Simulation summary

Task: estimate the DFT (PBE) result for Y2Sc2AlInN6 [C2, monoclinic].
Answer: mixing enthalpy with respect to Imm2 YScInN3 and Imm2 YScAlN3 3.425 meV per atom and reciprocal of the direction-averaged inverse hole effective mass 0.507 mₑ